DFT (LDA) run on PbZnSe2 (P3m1) (remark: doubtful: it includes the strain energy of another functional's geometry) finished: E_form = -0.41 eV atom⁻¹
DFT-PBEsol run on ReO3 (P6322), +3% biaxial strain in the (0001) plane finished: average DOS within approximately ±0.2 eV of the Fermi level = 0.216 states/eV per atom, average of the two in-plane principal stresses (tension taken as positive) = 8.941 GPa